r²SCAN+rVV10 gives an adsorbed 3-atom Ir cluster on hydroxylated monoclinic-phase HfO₂(1̄11) carrying 2.3 terminal and 2.3 bridging OH per nm² (lowest-energy isomer located, incl. any surface reaction) (remark: this method missed its lab check; it reacts with the surface, and a lower structure may well be missing) a binding energy per atom relative to isolated adatoms (positive = bound) of 0.67 eV.

PBEsol gives Mg_5 on Si(111):CH₃, one CH₃ per outermost Si atom (most favorable adsorption geometry found, cluster unreacted with the surface) (remark: the same calculation in r2SCAN+rVV10 missed its lab check; a larger cell may hold a lower, longer shape) a binding energy per atom relative to isolated adatoms (positive = bound) of 0.45 eV, an energy to remove one atom from the cluster as an isolated adatom of 0.51 eV, a formation energy per atom with respect to bulk metal of 1.22 eV, a binding energy per atom relative to free atoms (positive = bound) of 0.50 eV and an energy required to break up into separate 3- and 2-atom clusters on the surface of 1.32 eV.

r²SCAN+rVV10 gives Zn_2/SiO₂(101) (α-cristobalite, 2.4 OSiMe3 nm⁻², 2.4 OH nm⁻²) (most favorable adsorption geometry found, cluster unreacted with the surface) (remark: this method missed its lab check; an atom lies within the surface; may include a change of the surface itself; includes the cost of raising sunken adatoms to the surface; the flat form isn't level) a binding energy per atom relative to isolated adatoms (positive = bound) of 0.01 eV and an energy to remove one atom from the cluster as an isolated adatom of 0.02 eV.

rev-vdW-DF2 predicts that Co_5/h-La₂O₃(0001) (bare) (most favorable adsorption geometry found, cluster unreacted with the surface) (remark: the same calculation in r2SCAN+rVV10 missed its lab check) has a binding energy per atom relative to isolated adatoms (positive = bound) of 1.86 eV, an energy to remove one atom from the cluster as an isolated adatom of 2.09 eV, a formation energy per atom with respect to bulk metal of 1.82 eV, a binding energy per atom relative to free atoms (positive = bound) of 3.35 eV and an energy required to break up into separate 3- and 2-atom clusters on the surface of 2.24 eV.

RPBE predicts that Ti cluster with 6 atoms on Ag(111) (most favorable adsorption geometry found, cluster unreacted with the surface) (remark: the same calculation in r2SCAN+rVV10 missed its lab check; rests on an intact structure that is metastable against reacting with the surface) has a binding energy per atom relative to isolated adatoms (positive = bound) of 1.32 eV, an energy to remove one atom from the cluster as an isolated adatom of 1.71 eV, a formation energy per atom with respect to bulk metal of 1.35 eV, a binding energy per atom relative to free atoms (positive = bound) of 3.47 eV, an energy required to break up into separate 4- and 2-atom clusters on the surface of 2.30 eV and an energy required to break up into separate 3- and 3-atom clusters on the surface of 1.81 eV.

RPBE predicts that a 3-atom Ag cluster on Mo(110), with half a layer of O in threefold hollows (2×1) (lowest form found, unreacted with the surface) (remark: the same calculation in r2SCAN+rVV10 missed its lab check) has a binding energy per atom relative to isolated adatoms (positive = bound) of 0.13 eV, a formation energy per atom with respect to bulk metal of 0.39 eV and a binding energy per atom relative to free atoms (positive = bound) of 1.62 eV.

r²SCAN+rVV10 gives a 5-atom Bi cluster on bare MgO(100) (lowest form found, unreacted with the surface) (remark: this method missed its lab check) a binding energy per atom relative to isolated adatoms (positive = bound) of 1.63 eV, an energy to remove one atom from the cluster as an isolated adatom of 1.13 eV, a binding energy per atom relative to free atoms (positive = bound) of 2.04 eV and an energy required to break up into separate 3- and 2-atom clusters on the surface of 1.79 eV.

HSE06+D3(BJ)//r²SCAN+rVV10 predicts that a 6-atom In cluster on monolayer MoTe2 (lowest form found, unreacted with the surface) (remark: the same calculation in r2SCAN+rVV10 missed its lab check) has a binding energy per atom relative to isolated adatoms (positive = bound) of 0.25 eV, a binding energy per atom relative to free atoms (positive = bound) of 2.00 eV and an energy required to break up into separate 4- and 2-atom clusters on the surface of 0.89 eV.

r²SCAN+rVV10 gives a 4-atom Bi cluster on W(110), with half a layer of O in threefold hollows (2×1) (lowest form found, unreacted with the surface) (remark: this method missed its lab check; a larger cell may hold a lower, longer shape; the flat form isn't level) a binding energy per atom relative to isolated adatoms (positive = bound) of -0.23 eV, an energy to remove one atom from the cluster as an isolated adatom of -0.81 eV, a binding energy per atom relative to free atoms (positive = bound) of 2.77 eV and an energy required to break up into separate 2- and 2-atom clusters on the surface of -0.79 eV.

PBEsol predicts that a 2-atom manganese nucleus on the clean GaN(101̄0) surface (most favorable adsorption geometry found, cluster unreacted with the surface) (remark: the same calculation in r2SCAN+rVV10 missed its lab check; the intact adatom is only metastable; a cluster changed between flat and heaped in this method) has a binding energy per atom relative to isolated adatoms (positive = bound) of 0.28 eV and an energy to remove one atom from the cluster as an isolated adatom of 0.57 eV.

r²SCAN+rVV10 predicts that a 6-atom bismuth nucleus on the clean InP(110) surface (most favorable adsorption geometry found, cluster unreacted with the surface) (remark: this method missed its lab check) has a binding energy per atom relative to isolated adatoms (positive = bound) of 0.75 eV, a binding energy per atom relative to free atoms (positive = bound) of 2.61 eV, an energy required to break up into separate 4- and 2-atom clusters on the surface of 1.06 eV and an energy required to break up into separate 3- and 3-atom clusters on the surface of 1.66 eV.

r²SCAN+rVV10 gives a 5-atom Cu cluster on bare RuO2(110) (lowest form found, unreacted with the surface) (remark: this method missed its lab check; the slab's magnetism may be an artefact) a binding energy per atom relative to isolated adatoms (positive = bound) of 0.84 eV and an energy to remove one atom from the cluster as an isolated adatom of 1.09 eV.

RPBE predicts that Bi cluster with 2 atoms on Ir(111) (most favorable adsorption geometry found, cluster unreacted with the surface) (remark: the same calculation in r2SCAN+rVV10 missed its lab check) has a binding energy per atom relative to isolated adatoms (positive = bound) of -0.05 eV, an energy to remove one atom from the cluster as an isolated adatom of -0.10 eV and a binding energy per atom relative to free atoms (positive = bound) of 3.59 eV.

RPBE predicts that a cluster of 4 Ti atoms on bare CoSi₂(111) ending in Si-Co-Si (most favorable adsorption geometry found, cluster unreacted with the surface) (remark: the same calculation in r2SCAN+rVV10 missed its lab check; the flat form isn't level) has a binding energy per atom relative to isolated adatoms (positive = bound) of -0.90 eV, a formation energy per atom with respect to bulk metal of -0.30 eV, a binding energy per atom relative to free atoms (positive = bound) of 5.11 eV and an energy required to break up into separate 2- and 2-atom clusters on the surface of 0.21 eV.

PBEsol predicts that Nb cluster with 4 atoms on Pt(111) (most favorable adsorption geometry found, cluster unreacted with the surface) (remark: the same calculation in r2SCAN+rVV10 missed its lab check) has a binding energy per atom relative to isolated adatoms (positive = bound) of -0.31 eV, an energy to remove one atom from the cluster as an isolated adatom of -0.17 eV, a formation energy per atom with respect to bulk metal of 0.38 eV and an energy required to break up into separate 2- and 2-atom clusters on the surface of 0.35 eV.

rev-vdW-DF2 gives tantalum cluster (n = 2) on a monolayer MoSe₂ support (most favorable adsorption geometry found, cluster unreacted with the surface) (remark: the same calculation in r2SCAN+rVV10 missed its lab check; rests on an intact structure that is metastable against reacting with the surface; the flat form isn't level) a binding energy per atom relative to isolated adatoms (positive = bound) of 1.32 eV, an energy to remove one atom from the cluster as an isolated adatom of 2.64 eV, a formation energy per atom with respect to bulk metal of 4.60 eV and a binding energy per atom relative to free atoms (positive = bound) of 3.65 eV.

r²SCAN+rVV10 predicts that a 4-atom In cluster on bare GaAs(110) (lowest form found, unreacted with the surface) (remark: this method missed its lab check; the flat form isn't level) has a binding energy per atom relative to isolated adatoms (positive = bound) of 0.28 eV, an energy to remove one atom from the cluster as an isolated adatom of 0.44 eV, a binding energy per atom relative to free atoms (positive = bound) of 2.35 eV and an energy required to break up into separate 2- and 2-atom clusters on the surface of 0.62 eV.

PBEsol predicts that a 2-atom Ru cluster on TiN(111) terminated by a complete NH layer at the positions of the next N layer (most favorable adsorption geometry found, cluster unreacted with the surface) (remark: the same calculation in r2SCAN+rVV10 missed its lab check; the intact adatom is only metastable; rests on an intact structure that is metastable against reacting with the surface; an idealized termination) has a binding energy per atom relative to isolated adatoms (positive = bound) of -0.56 eV and an energy to remove one atom from the cluster as an isolated adatom of -1.11 eV.

r²SCAN+rVV10 predicts that a 6-atom Zn cluster on monolayer h-BN (lowest form found, unreacted with the surface) (remark: this method missed its lab check; a larger cell may hold a lower, longer shape) has a binding energy per atom relative to isolated adatoms (positive = bound) of 0.34 eV, an energy to remove one atom from the cluster as an isolated adatom of 0.42 eV, a formation energy per atom with respect to bulk metal of 1.21 eV, a binding energy per atom relative to free atoms (positive = bound) of 0.48 eV, an energy required to break up into separate 4- and 2-atom clusters on the surface of 0.64 eV and an energy required to break up into separate 3- and 3-atom clusters on the surface of 0.99 eV.

PBEsol predicts that a 5-atom magnesium nucleus on the clean TiC(100) surface (most favorable adsorption geometry found, cluster unreacted with the surface) (remark: the same calculation in r2SCAN+rVV10 missed its lab check; a larger cell may hold a lower, longer shape) has a binding energy per atom relative to isolated adatoms (positive = bound) of 0.61 eV, an energy to remove one atom from the cluster as an isolated adatom of 0.66 eV, a formation energy per atom with respect to bulk metal of 0.13 eV, a binding energy per atom relative to free atoms (positive = bound) of 1.59 eV and an energy required to break up into separate 3- and 2-atom clusters on the surface of 0.92 eV.

HSE06+D3(BJ)//r²SCAN+rVV10 predicts that the Ni_6 cluster supported on bare rutile TiO₂(110) (most favorable adsorption geometry found, cluster unreacted with the surface) (remark: the same calculation in r2SCAN+rVV10 missed its lab check; the program warned about an electronic state; depends on the slab's thickness) has a binding energy per atom relative to isolated adatoms (positive = bound) of 0.62 eV, a binding energy per atom relative to free atoms (positive = bound) of 2.69 eV and an energy required to break up into separate 4- and 2-atom clusters on the surface of 1.24 eV.

RPBE gives a 4-atom Mn cluster on bare WC(0001), ending in W (lowest form found, unreacted with the surface) (remark: the same calculation in r2SCAN+rVV10 missed its lab check) a binding energy per atom relative to isolated adatoms (positive = bound) of 0.31 eV, an energy to remove one atom from the cluster as an isolated adatom of 0.26 eV, a binding energy per atom relative to free atoms (positive = bound) of 2.87 eV and an energy required to break up into separate 2- and 2-atom clusters on the surface of 0.87 eV.

r²SCAN+rVV10 predicts that tungsten cluster (n = 3) on a monolayer WS₂ support (most favorable adsorption geometry found, cluster unreacted with the surface) (remark: this method missed its lab check; the intact adatom is only metastable; rests on an intact structure that is metastable against reacting with the surface; the flat form isn't level) has a binding energy per atom relative to isolated adatoms (positive = bound) of 2.25 eV and an energy to remove one atom from the cluster as an isolated adatom of 3.89 eV.

r²SCAN+rVV10 gives a 2-atom In nanocluster on a single-layer 1T-PtSe₂ nanosheet (most favorable adsorption geometry found, cluster unreacted with the surface) (remark: this method missed its lab check) a binding energy per atom relative to isolated adatoms (positive = bound) of 0.01 eV, an energy to remove one atom from the cluster as an isolated adatom of 0.02 eV and a binding energy per atom relative to free atoms (positive = bound) of 1.83 eV.

rev-vdW-DF2 predicts that a 5-atom Sn cluster on clean beta-phase Si₃N₄(0001) (most favorable adsorption geometry found, cluster unreacted with the surface) (remark: the same calculation in r2SCAN+rVV10 missed its lab check; the surface is metastable, as it has a lower form) has a binding energy per atom relative to isolated adatoms (positive = bound) of 0.33 eV and an energy required to break up into separate 3- and 2-atom clusters on the surface of 0.38 eV.

r²SCAN+rVV10 gives a 6-atom tantalum nucleus on the clean TaC(100) surface (most favorable adsorption geometry found, cluster unreacted with the surface) (remark: this method missed its lab check; the intact adatom is only metastable; a larger cell may hold a lower, longer shape; the program warned about an electronic state) a binding energy per atom relative to isolated adatoms (positive = bound) of 1.86 eV and an energy to remove one atom from the cluster as an isolated adatom of 2.77 eV.

PBEsol gives a 3-atom Mn cluster on bare θ-TaN(0001), ending in Ta (lowest form found, unreacted with the surface) (remark: the same calculation in r2SCAN+rVV10 missed its lab check) a binding energy per atom relative to isolated adatoms (positive = bound) of 0.31 eV, an energy to remove one atom from the cluster as an isolated adatom of 0.55 eV and a binding energy per atom relative to free atoms (positive = bound) of 4.08 eV.

r²SCAN+rVV10 gives a 2-atom W cluster on bare monoclinic ZrO2(-111) (lowest form found, unreacted with the surface) (remark: this method missed its lab check; rests on an intact structure that is metastable against reacting with the surface) a binding energy per atom relative to isolated adatoms (positive = bound) of 1.48 eV, an energy to remove one atom from the cluster as an isolated adatom of 2.97 eV, a formation energy per atom with respect to bulk metal of 4.42 eV and a binding energy per atom relative to free atoms (positive = bound) of 3.93 eV.

r²SCAN+rVV10 gives Ir_5 on clean monoclinic WO₃(001) (most favorable adsorption geometry found, cluster unreacted with the surface) (remark: this method missed its lab check; an atom lies within the surface) a binding energy per atom relative to isolated adatoms (positive = bound) of 1.29 eV and an energy to remove one atom from the cluster as an isolated adatom of 1.65 eV.

r²SCAN+rVV10 gives Mn cluster with 4 atoms on Rh(111) (most favorable adsorption geometry found, cluster unreacted with the surface) (remark: this method missed its lab check; the slab's magnetism may be an artefact) a binding energy per atom relative to isolated adatoms (positive = bound) of 0.10 eV, an energy to remove one atom from the cluster as an isolated adatom of 0.09 eV, a binding energy per atom relative to free atoms (positive = bound) of 3.82 eV and an energy required to break up into separate 2- and 2-atom clusters on the surface of 0.38 eV.

RPBE gives a 2-atom platinum nucleus on the clean NiAl(110) surface (most favorable adsorption geometry found, cluster unreacted with the surface) (remark: the same calculation in r2SCAN+rVV10 missed its lab check) a binding energy per atom relative to isolated adatoms (positive = bound) of 0.08 eV, an energy to remove one atom from the cluster as an isolated adatom of 0.16 eV, a formation energy per atom with respect to bulk metal of 0.02 eV and a binding energy per atom relative to free atoms (positive = bound) of 4.81 eV.

r²SCAN+rVV10 gives a 3-atom antimony cluster adsorbed on the hydrogen-passivated 4H-SiC(0001) surface (one H per outermost Si) (most favorable adsorption geometry found, cluster unreacted with the surface) (remark: this method missed its lab check; rests on an intact structure that is metastable against reacting with the surface) a binding energy per atom relative to isolated adatoms (positive = bound) of 1.72 eV and an energy to remove one atom from the cluster as an isolated adatom of 2.39 eV.